According to r2SCAN, a Ga dangling bond (backed by two As and one O) with Ge in place of the Ga near the interface of Al2O3 on cation-terminated In0.5Ga0.5As(001) (0.3 Å into the In0.5Ga0.5As from interface 2, the lower cation-terminated (001) face of In0.5Ga0.5As against Al2O3) (remark: one site in one model; not checked against measurements) has a passivation reaction energy (negative if exothermic) exchanging atoms with Ge and α-Ga (Fermi level at mid-gap of In0.5Ga0.5As) of 0.91 eV.